SrCa11 (space group P4/mmm), Y replacing Ca (site 3 of 5), 1 in every 22 substituted | mBEEF | density of states within about 0.4 eV of the Fermi energy 1.005 states/eV per atom
InBi (space group I4/m), neutral In-on-Bi antisite, simulation box of 24 atoms | PBEsol | density of states within about 0.4 eV of the Fermi energy 0.523 states/eV per atom
Ga2Al4N5As (space group Cm), S substituting for N (site 2 of 5), 1 in 10 | HSE06 | density of states within about 0.4 eV of the Fermi energy 0.108 states/eV per atom
Pt2Si3 (space group P63/mmc), Bi substituting for Si (6-fold site), 16.7% Bi | r2SCAN+SOC | density of states within about 0.4 eV of the Fermi energy 0.343 states/eV per atom